{"compound": "MgZnO2", "space_group": "No. 123", "system": "+2.4% (001) biaxial strain, out-of-plane dimension fixed", "method": "GGA-PBE", "hole mass (harmonic mean over directions) [m_e]": 0.769}